Q: What does HSE06 at r²SCAN's lattice give for the B_Si-V_Si complex in silicon-I (trigonal C_3v center, charge q = +1)?
A: The ⟨d(B–Si)⟩ (defect B, 3 neighbors, 64-site cell, 1 k-point) is 2.046 angstrom.